DFT results

ordered Ga0.5Al0.5Cl2 (P2_1/c, No. 14), (001)-oriented surface, 4.7 Å film / PBEsol / ionization potential (IP): 6.97 eV
Ga3SiSn4Bi4 (Cm, No. 8) / HSE06 / cell volume per atom: 25.6 Å³ per atom
YScAsTe (R3m, No. 160), (11-20)-oriented surface, 4.0 Å film / r2SCAN / E_vac − EF: 3.90 eV
intermetallic ZrTi2Ni9 (R-3m, No. 166) / r2SCAN / a-axis length: 5.124 angstrom / c lattice constant: 18.80 angstrom / crystallographic density Dx: 8.336 g/cm^3 / ⟨dNN⟩: 2.495 angstrom / shortest interatomic distance: 2.440 angstrom
BaPdTe (I41md) / PET-OMat-S (machine-learned potential) / polycrystalline shear modulus in the Voigt-Reuss-Hill approximation: 19.96 GPa / E_VRH: 53.03 GPa / elastic constant C11: 76.36 GPa / elastic constant C12: 30.09 GPa / elastic constant C13: 40.02 GPa / elastic constant C33: 96.97 GPa
Ga2S3 (I41md) / vdW-DF-cx (remark: doubtful: it includes the strain energy of another functional's geometry) / formation energy per atom: -0.73 eV/atom [lab value: Ga2S3 (Cc): formation enthalpy -122.8 kcal/mol (298 K)]
HfV6P4 (hafnium vanadium phosphide) (P-6m2, No. 187), neutral vanadium-on-phosphorus antisite defect (9-fold site), 33-atom cell, from the pure elements / MACE-MPA-0 (machine-learned potential) / formation energy E_f: 3.86 eV
intermetallic SrZnIn2Sn (I4mm, No. 107), (100)-oriented surface, 9.5 Å film / HSE12s / theoretical bandgap energy: 0.00 eV
AuAg2S2 (gold silver sulfide) (I4/mmm, No. 139), nitrogen at the sulfur position (N_{S}), 1 in 10 / rVV10 / substitutional energy: 3.22 eV
stibnite Sb2S3 (Pnma) / LDA / CBM effective mass: 0.47 m₀
Cu2ZnIn2SeS4 (Cm, No. 8) / PBEsol / polycrystalline shear modulus in the Voigt-Reuss-Hill approximation: 26.83 GPa / E_VRH: 71.72 GPa / largest normal-mode wavenumber at the simulation cell's Brillouin-zone center: 329.1 cm⁻¹ / E_mix (ref. Cu2ZnIn2Se5 and Cu2ZnIn2S5, both Cm): 5.566 meV per atom / ν_VRH: 0.337 / aggregate compressional wave velocity VP: 4.687 km/s
intermetallic Pd2AuGa2 (P4/mbm, No. 127) / HSE03+SOC / N(E) within ~0.2 eV of EF: 0.251 states/eV per atom
intermetallic WPtCu (P4/nmm, No. 129) / HISS / N(E) within ~0.4 eV of EF: 0.269 states/eV per atom
Ta2CrSe6 (C2/m), sheet, 1 layer / HSE06 (remark: doubtful: it includes the strain energy of another functional's geometry) / formation energy per atom: -0.85 eV/atom
intermetallic Hf3Mn2Ag (P4/mmm, No. 123), (110)-oriented surface, 6.6 Å film / WC / E_vac − EF: 3.75 eV
Bi2Sb4SeTe8, neutral selenium-on-antimony antisite defect (Se_{Sb}) (site 3 of 4) in a sheet, 30-atom cell / HISS (remark: doubtful) / ionization potential (IP): 5.42 eV
Cs2K4IBr5 (Cmmm, No. 65) / r²SCAN+D4 / cell volume per atom: 42.7 Å³ per atom
La5Ti2O12 (lanthanum titanium oxide) (C2/m, No. 12), neutral lanthanum monovacancy (V_{La}) (site 2 of 3), 38-atom cell, from the pure elements / r2SCAN / formation energy E_f: 15.44 eV
ordered AlP0.4As0.2Sb0.4 (Imm2, No. 44), (100)-oriented surface, 8.2 Å film / PET-OMAD-S (machine-learned potential) / surface energy σ: 0.72 J m-2
intermetallic Ba2AgCu (R3m, No. 160) / PBEsol / elastic constant C13: 8.79 GPa / elastic constant C33: 21.82 GPa / elastic constant C44: 5.07 GPa / ν_VRH: 0.303 / aggregate compressional wave velocity VP: 2.394 km/s / S-wave velocity of the polycrystalline material: 1.273 km/s
LaBiO2Br2 (P4mm) / HSE06+D3 / theoretical bandgap energy: 3.09 eV
ordered MgS0.5Te0.5 (R3m, No. 160), (11-20)-oriented surface, 10.6 Å film / mTASK / ionization potential (IP): 5.85 eV
BaZrGeO5 (C2/c, No. 15), neutral barium monovacancy (V_{Ba}), 32-atom cell, from the pure elements / HSE06 (remark: doubtful: it includes the strain energy of another functional's geometry) / formation energy E_f: 10.05 eV
intermetallic Sc3MnNi2 (P4/mmm, No. 123), (110)-oriented surface, 8.8 Å film / HSE06 / N(E) within ~0.2 eV of EF: 0.497 states/eV per atom / spin polarization near EF: 13.71 % / highest spin moment of any atom: 4.161 μ_B